We ran r²SCAN on MgTiB4 [P6/mmm] and found that its total magnetic moment per atom is 0.00 μ_B/atom.

When Al₃(As₄O₆)(AsO₄)₃ [P-43n, cubic] is calculated with r²SCAN, the total magnetic moment per atom is 0.00 μ_B/atom.

When CaHf4TiCo4NiSb6 [P3m1] is calculated with r²SCAN, the total magnetic moment per atom is 0.00 μ_B/atom.

We ran vdW-DF-cx on SrPoSe₃ [Pnma, orthorhombic] and found that its total magnetic moment per atom is 0.00 μ_B/atom.

When mercury selenide (HgSe₂) [P3₁21, trigonal] is calculated with r²SCAN, the total magnetic moment per atom is 0.00 μ_B/atom.

We ran r²SCAN on ruthenium aluminum silicide (Ru₄AlSi₃) [Im-3m, cubic] and found that its total magnetic moment per atom is 0.00 μ_B/atom.

We ran r²SCAN on sodium zinc oxide (Na₆ZnO₄) [P6₃mc, hexagonal] and found that its total magnetic moment per atom is 0.00 μ_B/atom.

When magnesium cadmium zinc arsenide (MgCdZnAs₂) [I4₁/acd, tetragonal] is calculated with r²SCAN, the total magnetic moment per atom is 0.00 μ_B/atom.